Computed values

With DFT (PBE), we obtain for Nb2TaZrN4 in P3m1 (remark: doubtful: it includes the strain energy of another functional's geometry) a formation energy of -1.26 eV atom⁻¹.
Calculations on NbTaN2 in Pc with DFT (PBEsol) yield a formation energy of -1.34 eV atom⁻¹.
Calculations on Re4S5Te3 in Pm with DFT-LDA (remark: doubtful: it includes the strain energy of another functional's geometry) yield a formation energy of -0.30 eV atom⁻¹.
With PET-OMat-S (machine-learned potential), we obtain for Al4AsPSb2 in P1 a formation energy of -0.31 eV atom⁻¹.
Calculations on Ba2NiO3F in P4/nmm with PBE+U yield a formation energy of -2.57 eV atom⁻¹.
With MACE-MPA-0 (machine-learned potential), we obtain for Co3Ru2Ta in P3m1 a formation energy of 0.17 eV atom⁻¹.
With MACE-MPA-0 (machine-learned potential), we obtain for InMg2Mn in Fm-3m a formation energy of 0.15 eV atom⁻¹.
With PBE+D3(BJ), we obtain for NbSnSe4 in P-3m1 a formation energy of -0.54 eV atom⁻¹.
With DFT-LDA, we obtain for AlRu2BiO6 in R3 (remark: doubtful: it includes the strain energy of another functional's geometry) a formation energy of -1.65 eV atom⁻¹.
Calculations on ZrNbO4 in P-4m2 with DFT-LDA (remark: doubtful: it includes the strain energy of another functional's geometry) yield a formation energy of -3.26 eV atom⁻¹.
With DFT (PBEsol), we obtain for SnSiGe2 in R3m a formation energy of 0.08 eV atom⁻¹.
With DFT (PBE), we obtain for Co5Mn4TbGe4 in I4/mcm a formation energy of -0.19 eV atom⁻¹.
Calculations on SnZrSe4 in Imma with MACE-MPA-0 (machine-learned potential) yield a formation energy of -0.80 eV atom⁻¹.
Calculations on TiZrPb2O6 in Pmm2 with SCAN yield a formation energy of -2.65 eV atom⁻¹.
With DFT (PBE), we obtain for HgZn2S2Se in P3m1 a formation energy of -0.52 eV atom⁻¹.
Calculations on Co2RuSi6 in P-3m1 with MACE-MPA-0 (machine-learned potential) yield a formation energy of -0.41 eV atom⁻¹.